Calculated properties

r2SCAN gives CaRhPtGa₂ (I4̄m2, No. 119) a ħω_p of 4.72 eV, a vF,rms of 6.48 ×10⁵ m/s, a ρ0 × λ of 14.9 ×10⁻¹⁶ Ω m², a lowest plasma frequency ωp of 4.27 eV, a maximum Drude plasma frequency of 5.50 eV and a resistivity × MFP along the best axis of 11.7 ×10⁻¹⁶ Ω m².